First-principles data

G0W0@r2SCAN predicts that InGaTe3 (space group Cc, monoclinic) has a computed Eg,dir − Eg (G0W0, no excitonic effects) of 0.00 eV. G0W0@r2SCAN predicts that calcium zinc oxysulfide (CaZnOS) (space group P6_3mc, hexagonal) has a computed Eg,dir − Eg (G0W0, no excitonic effects) of 0.00 eV.